Computed values

1. hydroxylated α-cristobalite SiO$_{2}$(101) (single silanols, 4.9 OH/nm²), band of the Si-O stretch of OH bonded to Si (mixed with the motion of the slab's own bonds; the higher in wavenumber of 2 such; 3 modes per cell) at the reacting site before the step O-Hf(C5H5)2Cl* + H2O → O-Hf(C5H5)2(OH)* + HCl (earlier: HfCp2Cl2 binds at O-H and loses Cl as HCl), 1.6 nm² cell: DFT-PBEsol ⟨d⟩ of the stretching bonds 1.631 Å